| Crystal | Symmetry | Functional | Result | experimental value |
|---|---|---|---|---|
| KCeHg2Br8 | P-1 | r²SCAN+rVV10 | theoretical electronic band gap 0.75 eV | - |
| BeSeO₄·4H₂O | Cmce | r²SCAN+rVV10 | energy above the ground-state hull 0.0 meV/atom; cohesive energy 3.89 eV atom⁻¹; calculated density 2.10 g/cm3 | BeSeO4(H2O)4 (phase not stated): density 2.03 g/cm³ |